Q: What does LDA (VWN) give for magnesium hydride [No. 225] (remark: doubtful: it includes the strain energy of another functional's geometry)?
A: The E − E_rutile is 90.00 meV/atom.